Computed values

When CuRb₄PBr₃ [P6̄m2] is calculated with DFT-PBE, the ΔHf is -1.18 eV/atom.
We ran DFT-PBEsol on indium orthoniobate [Pban] (remark: doubtful: it includes the strain energy of another functional's geometry) and found that its ΔHf is -2.20 eV/atom.